1. Ni5PtSe8 in F-43m: DFT-r2SCAN zz component of the Pt electric-field-gradient tensor in its principal axis system 0.00 ×10²¹ V/m²